Within DFT (PBE), a (11-20) film of indium nitride (InN) (roughly 7 Å in thickness, outermost In sites occupied by Al) is found to have an E_vac − E_VBM of 5.60 eV.

A (11-20)-oriented surface of wurtzite aluminum phosphide (d_slab = 13.5 Å) was studied in r2SCAN meta-GGA, where its E_vac − E_VBM equals 5.97 eV.